Simulation summary

According to RPBE, neutral interstitial carbon in AgAl<sub>3</sub> in P4/mmm ((001) biaxial strain ε = -1%, 32-atom cell, Ag-rich limit) (remark: doubtful: it includes the strain energy of another functional's geometry) has an E<sub>f</sub> of 1.64 eV.
According to DFT (LDA), a neutral N vacancy (site 3 of 8) in SiGe5N8 in Pm (28-atom cell, from the pure elements) (remark: doubtful: it includes the strain energy of another functional's geometry) has an E<sub>f</sub> of 3.40 eV.
According to PET-OMat-S (machine-learned potential), the neutral boron vacancy in LaRu<sub>2</sub>Al<sub>2</sub>B in P4/mmm (24-atom supercell, referenced to the pure elements) has an E<sub>f</sub> of 1.78 eV.
According to PBE+D3(BJ), the neutral phosphorus vacancy (3-fold site) in AlB<sub>3</sub>N<sub>2</sub>P<sub>2</sub> in Cm (32-atom supercell, referenced to the pure elements) has an E<sub>f</sub> of 2.09 eV.
According to PET-MAD-S 1.6 (machine-learned potential), the neutral tantalum vacancy in Ta<sub>2</sub>V in I4/mmm (in the tantalum-rich limit, using a cell of 27 atoms) has an E<sub>f</sub> of 3.34 eV.
At the r²SCAN+rVV10 level, neutral selenium on the sulfur site (site 1 of 4) in Sn<sub>2</sub>S<sub>2</sub>SeTe in P3m1 (36-atom supercell, referenced to the pure elements) shows an E<sub>f</sub> of 0.17 eV.
According to DFT-PBE, a neutral Fe-on-Sc antisite in LiNbO3-type ScFeO3 in R3c (40-atom cell, from the pure elements) has an E<sub>f</sub> of 5.76 eV.
According to DFT-PBE, a neutral O vacancy in tetragonal PdO in P42/mmc (32-atom cell, Pd-rich) has an E<sub>f</sub> of 1.24 eV.